DFT results

EAM (force field) predicts that TaW5Mo2 [Pm, No. 6] (+2% biaxial strain in the (010) plane) has an E_strained − E_unstrained of 18.57 meV/atom and a mean biaxial stress (tension positive) of 8.917 GPa.

CHGNet 0.3.0+D3(BJ) (machine-learned potential) gives monoclinic Bi2O3 (+3% biaxial strain in the (010) plane, other dimensions held) (remark: doubtful: it relaxed to a cell whose proportions differ from the given one's by over 8%) an E_strained − E_unstrained of 11.62 meV/atom and a mean biaxial stress (tension positive) of 3.766 GPa.

r2SCAN gives Pb4Zr2Sb2O13 [Imm2, No. 44] (-2.4% uniaxial strain along [100]) an E_strained − E_unstrained of 5.721 meV/atom and a uniaxial tensile stress (negative in compression) of -5.123 GPa.

PBEsol gives Hf2CN [R-3m, No. 166] (-2% biaxial strain in the (0001) plane) (remark: doubtful) an E_strained − E_unstrained of 17.62 meV/atom.

PBE predicts that Na3NbO8 [I-42m, No. 121] (+1% biaxial strain in the (001) plane) has an E_strained − E_unstrained of 0.815 meV/atom and a mean biaxial stress (tension positive) of 1.125 GPa.

MACE-MPA-0 (machine-learned potential) gives SrCeO3 [P3m1, No. 156] (-3% biaxial strain in the (0001) plane) an E_strained − E_unstrained of 17.83 meV/atom and a mean biaxial stress (tension positive) of -6.312 GPa.

PET-OMAD-S (machine-learned potential) gives InGa2P3 [P3m1, No. 156] (+1.5% biaxial strain in the (0001) plane) an E_strained − E_unstrained of 4.587 meV/atom and a mean biaxial stress (tension positive) of 2.215 GPa.

CHGNet 0.3.0 (machine-learned potential) predicts that FeRu [Pm-3m, No. 221] (+1% biaxial strain in the (001) plane) has an E_strained − E_unstrained of -0.352 meV/atom and a mean biaxial stress (tension positive) of -0.366 GPa.

LDA predicts that hexagonal Ge2Sb2Te5 [P-3m1] (-1.6% biaxial strain in the (0001) plane) has an E_strained − E_unstrained of 4.019 meV/atom and a mean biaxial stress (tension positive) of -1.337 GPa.

SevenNet-0 (machine-learned potential) predicts that Bi2GaInS6 [P-6m2] (+3% uniaxial strain along [0001]) has an E_strained − E_unstrained of 3.584 meV/atom and a uniaxial tensile stress (negative in compression) of 1.537 GPa.

SevenNet-l3i5 (machine-learned potential) gives InGaPSb [R3m] (+2.25% uniaxial strain along [0001]) an E_strained − E_unstrained of 2.671 meV/atom and a uniaxial tensile stress (negative in compression) of 1.365 GPa.

PBEsol predicts that half-Heusler NbFeSb (+4.5% uniaxial strain along [001]) has an E_strained − E_unstrained of 28.29 meV/atom and a uniaxial tensile stress (negative in compression) of 11.45 GPa.

WC predicts that ordered Sc0.75In0.25N [R-3m, No. 166] (-0.75% uniaxial strain along [1-100]) has an E_strained − E_unstrained of 0.751 meV/atom and a uniaxial tensile stress (negative in compression) of -2.751 GPa.

CHGNet 0.3.0 (machine-learned potential) gives Ni2Cu5 [C2/m, No. 12] (+3.6% biaxial strain in the (001) plane) an E_strained − E_unstrained of 10.14 meV/atom and a mean biaxial stress (tension positive) of 3.638 GPa.

PBEsol gives La2Ti2O7 [Cmc21] (-0.5% biaxial strain in the (010) plane) an E_strained − E_unstrained of 0.747 meV/atom and a mean biaxial stress (tension positive) of -1.850 GPa.

Stillinger-Weber (force field) gives ordered Cd0.5Hg0.5S0.5Te0.5 [P3m1, No. 156] (+2.4% uniaxial strain along [0001], other dimensions held) an E_strained − E_unstrained of 4.653 meV/atom and a uniaxial tensile stress (negative in compression) of 2.114 GPa.

HSE06+D3(BJ)-ATM predicts that Hg2Nb2O7 [Fd-3m, No. 227] (+1% biaxial strain in the (001) plane, other dimensions held) (remark: doubtful: it includes the strain energy of another functional's geometry) has an E_strained − E_unstrained of 7.953 meV/atom.

SevenNet-l3i5+D3(BJ) (machine-learned potential) gives defect chalcopyrite CdGa2Se4 [I-4, No. 82] (+2% biaxial strain in the (110) plane) an E_strained − E_unstrained of 4.318 meV/atom and a mean biaxial stress (tension positive) of 1.344 GPa.

non-SCC DFTB (tight binding) predicts that low quartz (SiO2) (+2% biaxial strain in the (0001) plane) has an E_strained − E_unstrained of 2.226 meV/atom and a mean biaxial stress (tension positive) of 1.398 GPa.

PBEsol gives ordered Si0.5Ge0.5 [Pmma, No. 51] (+2.4% uniaxial strain along [001]) an E_strained − E_unstrained of 4.131 meV/atom and a uniaxial tensile stress (negative in compression) of 2.615 GPa.

WC gives Na2SO4-V (+4.5% biaxial strain in the (001) plane) an E_strained − E_unstrained of 12.62 meV/atom and a mean biaxial stress (tension positive) of 3.021 GPa.

rigid-ion Morse (force field) gives ordered Mg0.5Zn0.5O [Pmn2_1, No. 31] (+1.6% biaxial strain in the (001) plane, other dimensions held) an E_strained − E_unstrained of 5.747 meV/atom and a mean biaxial stress (tension positive) of 4.678 GPa.

SevenNet-0+D3(BJ) (machine-learned potential) predicts that ordered W0.5Mo0.5STe [P3m1, No. 156] (-1.5% biaxial strain in the (0001) plane) has an E_strained − E_unstrained of 5.668 meV/atom and a mean biaxial stress (tension positive) of -3.157 GPa.

PET-MAD-S 1.6 (machine-learned potential) gives pyrochlore La2Zr2O7 (-2% uniaxial strain along [110]) an E_strained − E_unstrained of 4.181 meV/atom and a uniaxial tensile stress (negative in compression) of -4.730 GPa.